DFT results

At the HSE06 level, the neutral V(Se) defect (site 1 of 5) in NbW₃Se₅Te₃ [No. 156] (cell size N_atoms = 36) shows an electronic density of states near the Fermi level (within about 0.4 eV) of 0.215 states/eV per atom. According to r2SCAN, the Pt(Ir) defect in Mg-Y-Ir compound MgYIr₄ [No. 216] (3.12% Pt-doped) has an electronic density of states near the Fermi level (within about 0.4 eV) of 0.758 states/eV per atom. According to TM, the neutral Sr(Ba) defect in Ba-Sr-Ag compound Ba₂SrAg₆ [No. 162] (cell size N_atoms = 27) has an electronic density of states near the Fermi level (within about 0.4 eV) of 0.426 states/eV per atom. At the HSE06 level, the neutral V(Sc) defect (next to 8 In and 4 Sc) in Sc-In-Al compound Sc₃In₂Al [No. 123] (cell size N_atoms = 24) shows an electronic density of states near the Fermi level (within about 0.4 eV) of 0.479 states/eV per atom.